Calculated properties

[r2SCAN] HfZrON2 (I4mm): E_hull = 50 meV atom⁻¹, atomization energy per atom = 7.28 eV atom⁻¹, mass density = 5.94 g/cc, formation energy per atom including spin-orbit coupling = -2.386 eV atom⁻¹
[HSE06] AgBi5Nb4O18 (Cm): theoretical energy gap = 3.61 eV
[r2SCAN] LiBa3PtO6 (R-3c): electronic DOS at the Fermi energy = 0.59 per eV per atom
[r2SCAN shifted to the HSE06 gap] LiTl3Mo2O8 (P63mc): RI (long-wavelength limit) = 2.09, optical dielectric constant = 4.35, refractive index at 589 nm = 2.15, long-wavelength birefringence = 0.006, Δn at 589 nm = 0.004, Abbe no. = 23
[r2SCAN+U] Co2PaOsO8 (Cmmm): net magnetic moment μ = 0.00 μB/atom
[r2SCAN] Sc3CoBi (P21/m): electronic DOS at the Fermi energy = 0.64 per eV per atom
[r2SCAN] Fe4Ni3Si (Immm): first-neighbor distance r(Ni–Si) = 2.41 Å, closest Fe–Fe contact distance = 2.48 Å, first-neighbor distance r(Fe–Ni) = 2.48 Å
[r2SCAN+rVV10] CsTl2TiBr8 (P2/m): D(E_F) with spin-orbit interaction = 0.04 per eV per atom
[r2SCAN] Sr5(PO4)3F (P63/m): occupation n_3p per P atom = 1.0, P 3p-band center vs. VBM (occupied states) = -4.48 eV, occupation n_2p per O atom = 5.1, O 2p-band center vs. VBM (occupied states) = -2.16 eV, occupation n_2p per F atom = 5.8, F 2p-band center vs. VBM (occupied states) = -2.56 eV
[r2SCAN] Ag5BiS5 (C2/m): mean Bader charge on silver atoms = 0.47 e, mean Bader charge on bismuth atoms = 1.41 e, mean Bader charge on sulfur atoms = -0.76 e
[r2SCAN] La3Co2Sn3 (C2/m): net magnetic moment μ = 0.00 μB/atom
[r2SCAN] La4GeCBi (Cmcm): germanium 4p band centre (filled states only, Fermi level at zero) = -1.64 eV, occupation n_2p per C atom = 3.0, carbon 2p band centre (filled states only, Fermi level at zero) = -2.13 eV, occupation n_6s per Bi atom = 1.6, bismuth 6s band centre (filled states only, Fermi level at zero) = -11.09 eV, occupation n_6p per Bi atom = 3.8
[r2SCAN] Ca2Zn3InGa4 (P-4m2): hyperbolic spectral bandwidth Δ(ħω) = 0.00 eV, average interband dielectric loss factor ε″ over the 800–2500 nm band = 20
[r2SCAN+rVV10] C6H8BrN (Pnma): N-site V_zz = 1.95 ×10²¹ V/m², asymmetry parameter of the electric field gradient at N = 0.56, absolute value of the nuclear quadrupole coupling constant of nitrogen = 0.966 MHz, highest zero-field quadrupole resonance frequency of the N nuclei = 0.861 MHz, Br-site V_zz = 6.44 ×10²¹ V/m², asymmetry parameter of the electric field gradient at Br = 0.31
[r2SCAN+rVV10] CsGdBeS3 (Cmcm): atomic volume = 26.1 Å^3/atom
[r2SCAN+rVV10] CuInI2Br2 (P1): E_hull = 43 meV atom⁻¹, atomization energy per atom = 2.71 eV atom⁻¹, mass density = 4.87 g/cc, formation energy per atom including spin-orbit coupling = -0.598 eV atom⁻¹
[r2SCAN+rVV10] KCeTeBr2 (Cmcm): average electron effective mass = 0.55 mₑ
[r2SCAN] Eu2Mg17 (P63/mmc): mean Bader atomic volume of europium = 26.8 Å³, mean Bader atomic volume of magnesium = 19.4 Å³
[r2SCAN] Cs2La2Ti3O10 (Fmm2): Cs-site V_zz = 11.7 ×10²¹ V/m², asymmetry parameter of the electric field gradient at Cs = 0.00, absolute value of the nuclear quadrupole coupling constant of cesium = 0.969 MHz, highest zero-field quadrupole resonance frequency of the Cs nuclei = 0.208 MHz, La-site V_zz = 2.04 ×10²¹ V/m², asymmetry parameter of the electric field gradient at La = 0.26
[r2SCAN+U] CoCrWO6 (P42nm): θ_CW = -14 K
[r2SCAN+rVV10] Sr6Bi2AsSe (P21/c): net magnetic moment μ = 0.10 μB/atom
[r2SCAN+rVV10] CsYbCl3 (Pm-3m): ΔE(VB1–VB2) = 0.00 eV
[r2SCAN] ordered LaPtSb0.5P0.5 (P3m1): occupation n_5d per La atom = 2.0, lanthanum 5d band centre (filled states only, Fermi level at zero) = -3.17 eV, occupation n_4f per La atom = 0.2, lanthanum 4f band centre (filled states only, Fermi level at zero) = -2.25 eV, occupation n_5d per Pt atom = 9.0, platinum 5d band centre (filled states only, Fermi level at zero) = -3.68 eV
[r2SCAN] Cu2ZrSeS2 (C2/m): theoretical energy gap = 0.43 eV
[r2SCAN] AgSbF6 (P42/mcm): enthalpy of formation = -2.22 eV atom⁻¹
[r2SCAN] Ba4AuSn (C2/c): J_s = 0.011 T
[r2SCAN with spin–orbit coupling] Cu2CdSnSe2S2 (Fmm2): magnitude of the valence-band spin splitting = 38 meV, k-linear spin-splitting coefficient of the valence band = 1.1 eV Å, conduction-band spin splitting = 9 meV, conduction-band spin-splitting coefficient α = 0.74 eV Å
[r2SCAN with spin–orbit coupling] Na3Ti2VSe6 (C2/m): m_orb(Ti) for M ∥ [3 0 −4] = -0.002 μ_B, m_orb(V) for M ∥ [3 0 −4] = -0.023 μ_B, μ_orb of Ti (spins ∥ b) = -0.014 μ_B, μ_orb of V (spins ∥ b) = -0.015 μ_B
[r2SCAN] Mg2AgGe2 (P4/mbm): mean Bader charge on magnesium atoms = 1.59 e, mean Bader charge on silver atoms = -0.46 e, mean Bader charge on germanium atoms = -1.36 e
[r2SCAN] YTiNbO6 (P21/c): elastic constant C44 = 68.4 GPa, elastic constant C55 = 73.2 GPa, elastic constant C66 = 102 GPa, elastic constant C15 = 4.2 GPa, elastic constant C25 = 4.9 GPa, elastic constant C35 = 0.6 GPa
[r2SCAN+rVV10 shifted to the HSE06 gap] Ag2CO3 (C2/c): RI (long-wavelength limit) = 1.98, optical dielectric constant = 3.91, refractive index at 589 nm = 2.03, long-wavelength birefringence = 0.184, Δn at 589 nm = 0.205, energy at which direct absorption first reaches 1 per micrometre = 3.35 eV
[r2SCAN] Ti6CuGa5 (Cmmm): Ti-3d N(E_F) per eV per Ti atom = 0.99, Cu-3d N(E_F) per eV per Cu atom = 0.16, Ga-4s N(E_F) per eV per Ga atom = 0.009, Ga-4p N(E_F) per eV per Ga atom = 0.19